DFT results

HISS predicts that the Pd3NiZn2(010) surface (Cmmm, No. 65) (12.7 Å thick film) has a theoretical E_gap of 0.00 eV.

HSE06 hybrid DFT gives the BiGaSe3(001) surface (P2_1/m, No. 11) (20.0 Å thick film) a theoretical E_gap of 1.08 eV.

DFT (PBEsol) predicts that Mg5Ta4 (I4/mmm, No. 139) has a theoretical E_gap of 0.00 eV.

HSE12+SOC predicts that the (11-20) surface of KNaHg2Br6 (R-3) (14.2 Å film) has a theoretical E_gap of 3.89 eV.

HSE06 hybrid DFT gives the RuPtNi2(110) surface (P4/mmm, No. 123) (9.3 Å thick film) a theoretical E_gap of 0.00 eV.

HSE06 hybrid DFT gives MgZn2-type BaMg2 a theoretical E_gap of 0.00 eV.

HSE06 hybrid DFT predicts that PtNi5 (P-3m1, No. 164) has a theoretical E_gap of 0.00 eV.

DFT-LDA gives VCo3 (Pm-3m, No. 221) a theoretical E_gap of 0.00 eV.